DFT results

When AgAl₃Ba₂Tl₄ (P4̄m2) is calculated with DFT-LDA, the near-Fermi-level density of states (DOS, window half-width ≈ 0.2 eV) is 0.384 states/eV per atom.
We ran WC on KPbTa2O6 (Fm-3m) (+1% uniaxial strain along [110]) and found that its near-Fermi-level density of states (DOS, window half-width ≈ 0.2 eV) is 0.245 states/eV per atom.
We ran r2SCAN meta-GGA on CoMn (Pm3̄m) (+3% uniaxial strain along [001]) and found that its near-Fermi-level density of states (DOS, window half-width ≈ 0.2 eV) is 0.762 states/eV per atom, its mean Fermi velocity ⟨vF⟩ is 3.519 10⁵ m/s, its spin polarization near the Fermi level is 85.80 %, its highest spin moment of any atom is 3.006 μ_B, its elastic strain energy is 8.381 meV per atom and its σ (uniaxial, tension positive) is 6.222 GPa.
When CaLaMg₂ (Fm3̄m) is calculated with DFT-LDA, the near-Fermi-level density of states (DOS, window half-width ≈ 0.2 eV) is 1.003 states/eV per atom and the mean Fermi velocity ⟨vF⟩ is 3.272 10⁵ m/s.
When CuGaPd₂ (P4/mmm) (+1.6% biaxial strain in the (001) plane, other dimensions held) is calculated with SCAN, the near-Fermi-level density of states (DOS, window half-width ≈ 0.2 eV) is 0.190 states/eV per atom and the mean Fermi velocity ⟨vF⟩ is 6.260 10⁵ m/s.
We ran r2SCAN+D3(BJ) on γ-Cu₃Sn and found that its near-Fermi-level density of states (DOS, window half-width ≈ 0.2 eV) is 0.203 states/eV per atom and its mean Fermi velocity ⟨vF⟩ is 12.92 10⁵ m/s.
We ran DFT-LDA on Ir₃Ni₂ (I4/mmm) (on the lattice of Ir3Rh2) and found that its near-Fermi-level density of states (DOS, window half-width ≈ 0.2 eV) is 1.710 states/eV per atom.
When B2 PdAl (Pm-3m) (+1% uniaxial strain along [111]) is calculated with r2SCAN+rVV10, the near-Fermi-level density of states (DOS, window half-width ≈ 0.2 eV) is 0.298 states/eV per atom, the mean Fermi velocity ⟨vF⟩ is 10.98 10⁵ m/s, the elastic strain energy is 1.039 meV per atom and the σ (uniaxial, tension positive) is 2.424 GPa.
We ran HSE06 hybrid DFT on NiPt₂Ru₃ (P3m1) and found that its near-Fermi-level density of states (DOS, window half-width ≈ 0.2 eV) is 0.756 states/eV per atom.
When Pt5Cu (P-62m) (+5.4% shear strain between [0001] and [1-100]) is calculated with r2SCAN+SOC, the near-Fermi-level density of states (DOS, window half-width ≈ 0.2 eV) is 1.463 states/eV per atom.
We ran DFT-LDA on BiCdGaSe (R3m) and found that its near-Fermi-level density of states (DOS, window half-width ≈ 0.2 eV) is 0.042 states/eV per atom.
When CaF2-type FeSi₂ (+1.5% biaxial strain in the (111) plane, other dimensions held) is calculated with MS2, the near-Fermi-level density of states (DOS, window half-width ≈ 0.2 eV) is 0.913 states/eV per atom and the mean Fermi velocity ⟨vF⟩ is 4.007 10⁵ m/s.
We ran optB86b-vdW on As₄Y₃Zr (Cmmm) and found that its near-Fermi-level density of states (DOS, window half-width ≈ 0.2 eV) is 0.252 states/eV per atom.
We ran HSE06 hybrid DFT on PdAuSb2 (P-3m1) (at 4 GPa) and found that its near-Fermi-level density of states (DOS, window half-width ≈ 0.2 eV) is 0.323 states/eV per atom and its mean Fermi velocity ⟨vF⟩ is 9.139 10⁵ m/s.
When IrPt₃Sr₂Tl₄ (P4̄m2) is calculated with DFT (PBEsol), the near-Fermi-level density of states (DOS, window half-width ≈ 0.2 eV) is 0.449 states/eV per atom.
We ran DFT (PBEsol) on NiZn₄Zr₅ (P4/mmm) (-0.8% biaxial strain in the (001) plane) (remark: doubtful: the average over energy may be far from the value at the Fermi level itself, and can even change the other way) and found that its near-Fermi-level density of states (DOS, window half-width ≈ 0.2 eV) is 0.727 states/eV per atom.
When Ag₂CuIn₂ (C2/m) is calculated with r2SCAN meta-GGA, the near-Fermi-level density of states (DOS, window half-width ≈ 0.2 eV) is 0.272 states/eV per atom.
We ran AM05 on HfPd₈ (I4/mmm) (+2% uniaxial strain along [001]) and found that its near-Fermi-level density of states (DOS, window half-width ≈ 0.2 eV) is 0.994 states/eV per atom.
When Zr2CoAs2 (P63/mmc) is calculated with optB88-vdW, the near-Fermi-level density of states (DOS, window half-width ≈ 0.2 eV) is 0.568 states/eV per atom and the highest spin moment of any atom is 0.435 μ_B.
When Al₃LaNi₄ (R3̄m) is calculated with r2SCAN meta-GGA, the near-Fermi-level density of states (DOS, window half-width ≈ 0.2 eV) is 0.529 states/eV per atom.
We ran MS0 on As₃Ga₄N (Cm) (+1.5% shear strain between [010] and [100]) and found that its near-Fermi-level density of states (DOS, window half-width ≈ 0.2 eV) is 0.034 states/eV per atom.
We ran HSE06 hybrid DFT on CoPtRu₂Si₅ (P3m1) (on the lattice of CoPtNi2Si5) and found that its near-Fermi-level density of states (DOS, window half-width ≈ 0.2 eV) is 0.397 states/eV per atom.
We ran r2SCAN+D3(BJ)-ATM on AsLa₂Mg₂Sb₂ (I4/mmm) and found that its near-Fermi-level density of states (DOS, window half-width ≈ 0.2 eV) is 0.363 states/eV per atom.
When Au₄CoCuNi₂ (P4mm) is calculated with optB86b-vdW, the near-Fermi-level density of states (DOS, window half-width ≈ 0.2 eV) is 1.013 states/eV per atom, the spin polarization near the Fermi level is -45.37 % and the highest spin moment of any atom is 1.734 μ_B.
When H₆MnRb₃ (Fm3̄m) is calculated with BLYP, the near-Fermi-level density of states (DOS, window half-width ≈ 0.2 eV) is 0.743 states/eV per atom, the spin polarization near the Fermi level is -99.98 % and the highest spin moment of any atom is 2.127 μ_B.
When Co₄CuZr (F4̄3m) (spins parallel) is calculated with r2SCAN meta-GGA, the near-Fermi-level density of states (DOS, window half-width ≈ 0.2 eV) is 1.002 states/eV per atom, the spin polarization near the Fermi level is -58.51 % and the highest spin moment of any atom is 1.710 μ_B.
We ran DFT (PBEsol) on BaSrPt2Zn3 (Cm) and found that its near-Fermi-level density of states (DOS, window half-width ≈ 0.2 eV) is 0.428 states/eV per atom.
We ran r2SCAN meta-GGA on HgSSnTe (P2/m) (on the lattice of PbSnSTe) and found that its near-Fermi-level density of states (DOS, window half-width ≈ 0.2 eV) is 0.300 states/eV per atom.
When Ni3P2 (P-4m2) is calculated with DFT-LDA, the near-Fermi-level density of states (DOS, window half-width ≈ 0.2 eV) is 0.735 states/eV per atom.
We ran r2SCAN meta-GGA on Cl₆KTc (R3̄m) (+2.25% shear strain between [1-100] and [11-20]) and found that its near-Fermi-level density of states (DOS, window half-width ≈ 0.2 eV) is 1.372 states/eV per atom, its elastic strain energy is 0.082 meV per atom and its shear stress is 0.053 GPa.
When Nb₄W (C2/m) is calculated with GAM, the near-Fermi-level density of states (DOS, window half-width ≈ 0.2 eV) is 1.174 states/eV per atom.
When URuGa5 (P4/mmm) is calculated with LDA (VWN) (remark: not the ground state), the near-Fermi-level density of states (DOS, window half-width ≈ 0.2 eV) is 0.898 states/eV per atom, the spin polarization near the Fermi level is 1.97 % and the highest spin moment of any atom is 1.171 μ_B.